Calculated properties

According to DFT-LDA, a neutral aluminum-on-copper antisite (Al<sub>Cu</sub>) (next to 4 Al, 1 Cu and 3 Ni) in Ni<sub>3</sub>Cu<sub>3</sub>Al<sub>2</sub> (R3m) (supercell size: 32 atoms, reference: pure elements) (remark: doubtful: it includes the strain energy of another functional's geometry) has a formation energy of -0.4 eV.
According to DFT (r2SCAN), a neutral vacancy on the tellurium sublattice (V<sub>Te</sub>) in KScSeTe (R3m) (supercell size: 28 atoms, reference: pure elements) has a formation energy of 3.8 eV.
According to DFT (PBEsol), the neutral germanium self-interstitial (Ge<sub>i</sub>) in Sn<sub>7</sub>Ge<sub>4</sub>Si (P3m1) (supercell size: 36 atoms, reference: pure elements) has a formation energy of 1.3 eV.
At the BEEF-vdW level, the neutral gallium self-interstitial (Ga<sub>i</sub>) in SrAg<sub>3</sub>Ga (I4mm) (supercell size: 25 atoms, reference: pure elements) (remark: doubtful: it includes the strain energy of another functional's geometry) shows a formation energy of 0.9 eV.
At the DFT (PBEsol) level, a neutral vacancy on the nitrogen sublattice (V<sub>N</sub>) (next to 1 Ti and 5 Zr) in Zr<sub>3</sub>TiN<sub>4</sub> (Cmmm) (supercell size: 32 atoms, reference: pure elements) shows a formation energy of 3.3 eV.
According to DFT (r2SCAN), a neutral vacancy on the germanium sublattice (V<sub>Ge</sub>) (site 2 of 5) in Ge<sub>5</sub>Si<sub>5</sub>C<sub>2</sub> (P1) (supercell size: 48 atoms, reference: pure elements) has a formation energy of 1.2 eV.
At the r2SCAN+SOC level, the neutral calcium self-interstitial (Ca<sub>i</sub>) in Ca<sub>2</sub>Ir<sub>4</sub>ZnP<sub>3</sub> (P-4m2) (supercell size: 30 atoms, reference: pure elements) (remark: doubtful: it includes the strain energy of another functional's geometry) shows a formation energy of 3.9 eV.
At the BEEF-vdW level, a neutral vacancy on the manganese sublattice (V<sub>Mn</sub>) (12-fold site) in LaMn<sub>12</sub> (I4/mmm) (supercell size: 26 atoms, chemical potential limit: Mn-rich) (remark: doubtful: it includes the strain energy of another functional's geometry) shows a formation energy of 1.3 eV.
According to PET-OMat-S (machine-learned potential), a neutral interstitial hydrogen atom (H<sub>i</sub>) in Ag<sub>5</sub>Cu<sub>6</sub>Al (Cm) (supercell size: 36 atoms, reference: pure elements) has a formation energy of 0.3 eV.
At the DFT (r2SCAN) level, a neutral Ni vacancy (site 2 of 3) in Fe4PtNi3 (P4/mmm) (32-atom cell, from the pure elements) shows a formation energy of 1.6 eV.
At the LAK level, a neutral Ga vacancy (site 4 of 4) in Ga4AlBP6 (P3m1) (48-atom cell, from the pure elements) (remark: doubtful: it includes the strain energy of another functional's geometry) shows a formation energy of 4.7 eV.
At the OFR2 level, a neutral interstitial hydrogen atom (H<sub>i</sub>) in MgGa<sub>12</sub> (Im-3) (supercell size: 26 atoms, chemical potential limit: Mg-rich) (remark: doubtful: it includes the strain energy of another functional's geometry) shows a formation energy of 0.9 eV.
At the r2SCAN+SOC level, a neutral vacancy on the magnesium sublattice (V<sub>Mg</sub>) in BaMgAg (I4/mmm) (supercell size: 30 atoms, reference: pure elements) (remark: doubtful: it includes the strain energy of another functional's geometry) shows a formation energy of 0.8 eV.
According to DFT (r2SCAN), a neutral vacancy on the nitrogen sublattice (V<sub>N</sub>) (next to 3 Mo, 1 Ta and 2 W) in TaWMo<sub>2</sub>N<sub>4</sub> (C2) (supercell size: 24 atoms, reference: pure elements) has a formation energy of 0.9 eV.
According to SevenNet-l3i5 (machine-learned potential), a neutral nickel-on-aluminum antisite (Ni<sub>Al</sub>) (next to 6 Al, 6 Co and 2 Ni) in Co<sub>5</sub>Ni<sub>2</sub>Al<sub>7</sub> (C2/m) (supercell size: 28 atoms, reference: pure elements) has a formation energy of 1.4 eV.
According to DFT (PBEsol), a neutral Se vacancy in Cd3ZnS2Se2 (Amm2) (32-atom cell, from the pure elements) has a formation energy of 1.9 eV.